{"compound": "AuNiP", "space_group": "P4/nmm", "system": "on the lattice of RhNiP", "method": "MACE-MPA-0 (machine-learned potential)", "C11 [GPa]": 351.4, "C12 [GPa]": 367.2, "C13 [GPa]": 279.5, "C33 [GPa]": 310.0, "C44 [GPa]": -7.14}
{"compound": "Bi₂CaZn₂", "space_group": "P3̄m1, no. 164", "method": "PBEsol", "remark": "doubtful: the cell is unstable against strain in DFT", "C11 [GPa]": 70.28, "C12 [GPa]": 35.16, "C13 [GPa]": 26.95, "C33 [GPa]": 64.59, "C44 [GPa]": -11.64}
{"compound": "Co₅Ni₄Ti", "space_group": "P4/mmm, no. 123", "method": "PET-OMat-S (machine-learned potential)", "C11 [GPa]": 170.2, "C12 [GPa]": 224.1, "C13 [GPa]": 130.7, "C33 [GPa]": 305.7, "C44 [GPa]": 102.5}
{"compound": "WRuCu", "space_group": "I4mm", "system": "on the lattice of NbRuCu", "method": "MACE-MPA-0 (machine-learned potential)", "C11 [GPa]": 112.5, "C12 [GPa]": 160.8, "C13 [GPa]": 106.0, "C33 [GPa]": 250.3, "C44 [GPa]": 75.61}